First-principles data

| formula | symmetry | case | functional | remark | result |
|---|---|---|---|---|---|
| diamond (C) | - | defect pair of substitutional Si and a C self-interstitial, charge +1, spin 1/2, about Cs symmetry, nucleus: C with 3 C at 1.40 to 1.49 Å and 1 Si at 1.78 Å, 2.12 Å from the atom with the most spin | DD-PBE0 on HSE06 geometries | - | isotropic ¹³C hyperfine coupling constant 94.5 MHz; dipolar part of the ¹³C hyperfine interaction, (A∥ − A_iso)/2 11.6 MHz; spin density integrated over the atom's Voronoi cell 0.094 electrons |
| reaction Ni(CH2CHCH2)(Cp)* → Ni(Cp)* + CH2CHCH2* on Ni-terminated δ-Ni2Si(100) (axes b < a < c) precovered with 2.9 N(CH3)2 per nm² | - | 1.05 nm² of surface per periodic cell | harmonic transition-state theory on rev-vdW-DF2 | this method missed its lab check on clean surfaces' barriers; the surface itself rearranges; the layer rearranges into a higher form than its reference, and a lower one may exist; may be too fast, as any rise to the separated fragments isn't counted | log10 of the reactive sticking coefficient at 300 °C, neglecting site blocking by the layer -1.2 |
| pristine (101) facet of anatase TiO₂ | - | etch step *OH + *OH → *O + H2O(g) (H2O forming from OH and a neighbouring OH; once the site has reacted with 2 HBr), computational cell spanning 1.16 nm² in the surface plane | r²SCAN+rVV10 | - | O-H distance at the transition state (a bond that the reaction forms) 1.20 Å; oxygen–hydrogen separation in the transition state for the bond that breaks 1.28 angstrom; transition-state O-Ti bond length, shorter of the two bonds broken 2.16 angstrom; O-Ti distance at the TS (longer of the two bonds cleaved) 2.21 angstrom; TS imag. freq. (lower limit) 923 cm⁻¹ |
| (2×1) Ge(100) with one hydrogen atom chemisorbed on each atom of the surface dimers | - | etch step (*Ge)2(*GeH)GeH + Br(g) → (*Ge)2(*GeH)Ge• + HBr(g) (Br• taking H), computational cell spanning 1.28 nm² in the surface plane | rev-vdW-DF2//r²SCAN+rVV10 | r2SCAN+rVV10 missed its lab check on barriers; no saddle was found; semilocal DFT tends to lower or remove radicals' barriers; the barrier from the intact adsorbed state is unknown; the path is probably at a poor site | overall activation barrier including desorption (largest uphill energy difference from any state to a later one) 0.29 eV |
| gas-phase ion-pair formation e⁻ + BMe2Ph → BMePh⁺ + CH3⁻ + e⁻ | - | - | PBE0-D3(BJ)//ωB97X-D3(BJ) | not checked against measurements | E_th (thermochemical, 0 K) 10.13 eV |
| the aqueous oxidation of the Ge-Ge bond of Ge(OH)3-GeH3 (a cluster model of germanium) by H2O2 with HF | - | 3 further explicit waters, etchant at 1 mol/L, its parts already together, multistep oxidation | ωB97M-V/C-PCM//B3LYP-D4 | this method missed its lab check; the change with temperature is unreliable; B3LYP-D4 and ωB97M-V disagree, so the saddle may be misplaced; ωB97M-V's barriers for Ge and SiGe are far above those from measured etch rates | log10 k (Eyring, per bond, k in s⁻¹, 80 °C, 1 M preassociated etchant) -5.5 |
| monoclinic HfO2 | P21/c | Lu on Hf's site next to Sc on Hf's site, charge -1, spin 1/2, about C1 symmetry, nucleus: Lu with 7 O at 2.14 to 2.33 Å, part of the defect, 2.24 Å from the atom with the most spin | DD-PBE0 on HSE06 geometries | this charge is never the stable one; the isotropic part lacks core polarization | ¹⁷⁵Lu isotropic hyperfine coupling constant A_iso -34.3 MHz; anisotropic ¹⁷⁵Lu hyperfine constant b (A∥ = a + 2b) 1.30 MHz |
| amorphous In-Ga-Zn-O (In:Ga:Zn = 2:1:2) | - | In atom (bonded to 6 O; to 5 O without the defect; 2.91 Å from the defect) at an O vacancy (charge +2; the missing O was bonded to 2 In and 1 Zn; nearest metals In at 2.3 Å, Zn at 2.6 Å, Zn at 2.8 Å, In at 2.9 Å and Zn at 3.2 Å) | r2SCAN | such values missed their lab check, which had only other elements; a learned potential made the glass | ¹¹⁵In quadrupole coupling C_Q (eQV_zz/h) 338 MHz; asymmetry parameter η of the electric field gradient tensor 0.49 |
| quartz-type GeO₂ | - | Au replacing Ge | r²SCAN with HSE06 band edges | a charge may not be stable; a further charge may be stable; the carriers may be the host's own | highest stable charge state 4 e |
| α-Al2O3 | R-3c | Na on Al's site, charge -1, spin 1/2, about C1 symmetry, nucleus: Al with 6 O at 1.81 to 2.04 Å, 1.88 Å from the atom with the most spin | DD-PBE0 on HSE06 geometries | - | aluminum-27 nuclear quadrupole coupling eQV_zz/h -4.66 MHz; spin density integrated over the atom's Voronoi cell -0.009 electrons |
| cubic Y₂O₃ | - | defect pair of F replacing O and Ge replacing Y, ground-state configuration in each charge state | HSE06 | its two charges lie on unlike sites or axes; not checked against measurements | (+2/0) charge transition level above the VBM at -1.5% hydrostatic volume change 3.429 eV; (+2/0) charge transition level above the VBM at +1.5% hydrostatic volume change 3.239 eV; charge transition level ε(+2/0) relative to the VBM at -2% biaxial strain in the (001) plane, most favorable defect orientation 3.428 eV; charge transition level ε(+2/0) relative to the VBM at +2% biaxial strain in the (001) plane, most favorable defect orientation 3.165 eV; defect level E(+2/0) − E_v in the most stable orientation, uniaxially stressed along [110] to -1% strain 3.350 eV; defect level E(+2/0) − E_v in the most stable orientation, uniaxially stressed along [110] to +1% strain 3.300 eV |
| isolated Zn adatom at the B-type step (triangular microfacet) on Au(111) | - | - | transition-state theory on RPBE with r²SCAN+rVV10's prefactor | the same calculation in r2SCAN+rVV10 missed its lab check on barriers; only a scale, as the barrier is under 3 kT | single-path rate of terrace migration by hopping at 100 °C 9.7e+10 s⁻¹; single-path rate of terrace migration by hopping at 250 °C 2.3e+11 s⁻¹; single-path rate of terrace migration by hopping at 400 °C 3.7e+11 s⁻¹ |